First-principles data

wurtzite AlN with Sc on 33.3% of the cation sites, stress-free, one quasi-random Al32Sc16N48 cell, single domain; HSE06; piezoelectric constant d33 22.6 pm/V; piezoelectric constant d31 -8.1 pm/V; piezoelectric constant d15 -2.2 pm/V; piezoelectric constant d33,f of a clamped film (along c) 12.17 pm/V
AlH(CH3)2I* → AlH(CH3)I* + CH3* on Al-terminated θ-CuAl2(001); harmonic transition-state theory on rev-vdW-DF2 (remark: this method missed its lab check on barriers); log10 of the forward rate constant in s⁻¹ (200 °C) 5.0; log10 of the forward rate constant in s⁻¹ (300 °C) 6.1; log10 of the forward rate constant in s⁻¹ (400 °C) 6.9; log10 of the backward rate constant in s⁻¹ (300 °C, per site at unit coverages) 4.3
3C-CSi, N_C defect, with the pure elements as reservoirs; r2SCAN with HSE06 band edges (remark: not checked against measurements); formation energy with Fermi level in mid gap -1.77 eV; most stable charge with Fermi level in mid gap 1 e
α-cristobalite SiO2(101) slab with single (Q3) silanols at a coverage of 4.9 nm⁻², surface O atom (bonded to Si, and to W of the adsorbate; 0.1 Å above the adsorbate-free surface's top heavy atom) beside the adsorbed product of the step O-H* + WF6 → O-WF5* + HF, coverage 0.61 per nm²; r2SCAN+rVV10 (remark: the product may have lower forms); bond length O-Si 1.65 Å; bond length O-W (to the adsorbate) 1.83 Å
AlAu [P2_1/m], stoichiometric crystal, cell with β = 92°; PBEsol + transition-state theory with r2SCAN vibrations (remark: the same calculation in r2SCAN missed its lab check on diffusion in compounds; a lower path may exist); Arrhenius activation energy at 300 °C of the net-transport (not tracer) diffusivity of Al (across (100)) 1.87 eV; log10 of the net-transport (not tracer) diffusivity of Al in cm²/s at 100 °C (across (100)) -26.0; log10 of the net-transport (not tracer) diffusivity of Al in cm²/s at 300 °C (across (100)) -17.1; log10 of the net-transport (not tracer) diffusivity of Al in cm²/s at 400 °C (across (100)) -14.7
Si2Ti [Fddd], F_i defect, another low site, F next to 2 Si and 1 Ti, host Si displaced off the lattice sites, 1.14 Å from the nearest ideal Si site; r²SCAN; Bader charge of F -0.98 e; Bader volume of F 9.2 Å³
gas-phase reaction HfCp(NMe2)3 → HfCpH(NMe2)2 + MeN=CH2; transition-state theory on r2SCAN-D4//PBE0-D3(BJ) (remark: not checked against measurements); log10 of the high-pressure rate constant in s⁻¹ (200 °C) -9.0; log10 of the high-pressure rate constant in s⁻¹ (300 °C) -5.2; log10 of the high-pressure rate constant in s⁻¹ (400 °C) -2.6
amorphous Ga-Zn-O with Ga:Zn = 2:1, O atom (bonded to 3 Ga; 1.75 Å from the defect) at interstitial H (charge +1; as a hydroxyl; nearest metals Ga at 2.4 Å, Zn at 2.5 Å, Zn at 2.5 Å, Ga at 2.7 Å and Ga at 2.8 Å); r²SCAN (remark: not checked against measurements; a learned potential made the glass; without the cell's charged background, about 0.2 eV higher per unit of positive charge; with the core hole its sign may differ); initial-state O 1s binding-energy shift (relative to its element's mean in the defect-free film) 0.12 eV; initial-state O 1s binding-energy shift (relative to the same atom without the defect) 0.24 eV
amorphous In-Ga oxide (In:Ga = 1:2), H atom (neighbours In at 1.93 Å (which has 4 O), In at 2.03 Å (4 O); nearest O at 2.77 and 2.79 Å) at an O vacancy holding one H (charge 0; as H on metal; the missing O was bonded to 2 In and 1 Ga; nearest metals In at 1.8 Å, Ga at 1.9 Å, In at 2.4 Å, Ga at 3.2 Å and Ga at 3.3 Å); LAK on r2SCAN geometries (remark: a learned potential made the glass; it may ionize in a larger cell; this form is never the stable one in HSE06); net s spin on the atom (in its PAW sphere) 0.040 electrons
amorphous 1:4:1 indium-gallium-zinc oxide, Ga atom (bonded to 4 O at 1.83 to 1.87 Å) (the highest in coupling of 4 such), defect-free, quenched sample 1; HSE06 on r2SCAN geometries (remark: such values missed their lab check; a learned potential made the glass); quadrupole coupling C_Q of ⁷¹Ga 20.2 MHz
F on O's site in amorphous In-Ga-Zn oxide (In:Ga:Zn = 1:1:2), mean over sites; r²SCAN (remark: a learned potential made the glass; not checked against measurements; some of its traps are shallow in r2SCAN, and may ionise in a larger cell); transition level below conduction band (+1/-1) -0.72 eV
Zn(C2H5)(acac) adsorbed on Rh(111), acac: acetylacetonate; rev-vdW-DF2; shortest bond from adsorbate Zn to surface Rh 2.52 Å; shortest bond from adsorbate C to surface Rh 2.18 Å; shortest bond from adsorbate O to surface Rh 2.13 Å; Zn-C bond length within the adsorbate 2.33 Å; longest C-C bond length within the adsorbate 1.52 Å; longest Zn-O bond length within the adsorbate 2.14 Å